First-principles data

an adlayer of NH on Ir(211) (1.09 nm² cell) was studied in RPBE//rev-vdW-DF2, where its average formation energy per adsorbed species at 0.9 per square nanometre, relative to NH3 and H2 in the gas phase equals -0.05 eV, its average formation energy per adsorbed species at 3.7 per square nanometre, relative to NH3 and H2 in the gas phase equals 0.24 eV, its average formation energy per adsorbed species at 5.5 per square nanometre, relative to NH3 and H2 in the gas phase equals 0.46 eV, its average formation energy per adsorbed species at 7.3 per square nanometre, relative to NH3 and H2 in the gas phase equals 0.63 eV, its average formation energy per adsorbed species at 9.1 per square nanometre, relative to NH3 and H2 in the gas phase equals 0.76 eV and its average formation energy per adsorbed species at 11.0 per square nanometre, relative to NH3 and H2 in the gas phase equals 0.88 eV.
the Si/Ti-terminated (131) surface of C54-type TiSi2 with an adsorbed N(CH3)2 layer (lattice constants a < b < c) (1.11 nm² cell) was studied in r²SCAN+rVV10//rev-vdW-DF2 (remark: not checked against measurements; a forced packing, past saturation), where its Ē_f per adsorbate (θ = 6.3 nm⁻², zero of energy: CH4(g), NH3(g), H2(g)) equals 1.85 eV.
an adlayer of MoCp on Mo(111) (1.55 nm² cell) was studied in r²SCAN+rVV10//rev-vdW-DF2 (remark: not checked against measurements), where its integral formation energy per adsorbate at 0.6 nm⁻², Mo(s)/CH4(g)/H2(g) references equals 3.83 eV, its integral formation energy per adsorbate at 1.3 nm⁻², Mo(s)/CH4(g)/H2(g) references equals 3.86 eV, its integral formation energy per adsorbate at 1.9 nm⁻², Mo(s)/CH4(g)/H2(g) references equals 3.97 eV, its integral formation energy per adsorbate at 2.6 nm⁻², Mo(s)/CH4(g)/H2(g) references equals 4.04 eV, its integral formation energy per adsorbate at 3.2 nm⁻², Mo(s)/CH4(g)/H2(g) references equals 4.35 eV and its integral formation energy per adsorbate at 3.9 nm⁻², Mo(s)/CH4(g)/H2(g) references equals 4.68 eV.
the CH3C(ads) layer on hex-MoSi2(10-11) (Si-term.) (1.07 nm² cell) was studied in r²SCAN+rVV10//rev-vdW-DF2 (remark: not checked against measurements), where its average formation energy per adsorbed species at 0.9 per square nanometre, relative to CH4 and H2 in the gas phase equals 1.74 eV, its average formation energy per adsorbed species at 2.8 per square nanometre, relative to CH4 and H2 in the gas phase equals 1.84 eV, its average formation energy per adsorbed species at 3.7 per square nanometre, relative to CH4 and H2 in the gas phase equals 1.92 eV, its average formation energy per adsorbed species at 5.6 per square nanometre, relative to CH4 and H2 in the gas phase equals 1.96 eV and its average formation energy per adsorbed species at 6.6 per square nanometre, relative to CH4 and H2 in the gas phase equals 2.02 eV.
Within RPBE//rev-vdW-DF2, an adlayer of atomic H on Al/Sc-terminated Al3Sc(111) (1.16 nm² cell) (remark: not checked against measurements) is found to have a mean reaction energy per adsorbate for forming the adlayer from H2(g), at 23.2 nm⁻² of 0.18 eV.
Within optB88-vdW//rev-vdW-DF2, H/IrSi(011), Si-terminated, axes b < a < c (1.57 nm² cell) (remark: not checked against measurements; lies above a mixture of thinner and denser layers in rev-vdW-DF2) is found to have a mean reaction energy per adsorbate for forming the adlayer from H2(g), at 2.5 nm⁻² of -0.40 eV.
an adlayer of atomic C on Hf/N-terminated HfN(100) (1.03 nm² cell) was studied in RPBE//rev-vdW-DF2 (remark: not checked against measurements; the surface itself rearranges; the program warned about an electronic state), where its average formation energy per adsorbed species at 7.8 per square nanometre, relative to CH4 and H2 in the gas phase equals 3.14 eV and its average formation energy per adsorbed species at 9.7 per square nanometre, relative to CH4 and H2 in the gas phase equals 3.34 eV.
Within RPBE//rev-vdW-DF2, an adlayer of CH on Ni/Si-terminated NiSi(010) (axes b < a < c) (1.16 nm² cell) (remark: not checked against measurements; the surface itself rearranges; lies above a mixture of thinner and denser layers in rev-vdW-DF2) is found to have an average formation energy per adsorbed species at 11.3 per square nanometre, relative to CH4 and H2 in the gas phase of 2.06 eV.
Within r²SCAN+rVV10//rev-vdW-DF2, C2H5* on Al-terminated γ-TiAl(110) (1.37 nm² cell) (remark: not checked against measurements; the surface itself rearranges; may be far too high, as forms that rebuild the surface were set aside; the slab's lower magnetic state isn't used) is found to have an average formation energy per adsorbed species at 8.8 per square nanometre, relative to CH4 and H2 in the gas phase of 1.69 eV.
a layer of Si adatoms on the Si-terminated (111) surface of CoSi2 (1.12 nm² cell) was studied in r²SCAN+rVV10//rev-vdW-DF2 (remark: not checked against measurements; at best metastable in rev-vdW-DF2; lies above a mixture of thinner and denser layers in rev-vdW-DF2), where its average formation energy per adsorbed species at 17.0 per square nanometre, relative to SiH4 and H2 in the gas phase equals -0.17 eV and its average formation energy per adsorbed species at 18.8 per square nanometre, relative to SiH4 and H2 in the gas phase equals 0.07 eV.
adsorbed SiH on the (111) surface of rhodium (1.01 nm² cell) was studied in rev-vdW-DF2 (remark: lies above a mixture of thinner and denser layers in rev-vdW-DF2), where its average formation energy per adsorbed species at 13.9 per square nanometre, relative to SiH4 and H2 in the gas phase equals -1.17 eV.
Within rev-vdW-DF2, atomic N adlayer on Ru(10-11) (0.93 nm² cell) (remark: the surface itself rearranges) is found to have a mean reaction energy per adsorbate for forming the adlayer from N2(g), at 15.1 nm⁻² of 0.04 eV and a mean reaction energy per adsorbate for forming the adlayer from N2(g), at 16.2 nm⁻² of 0.15 eV.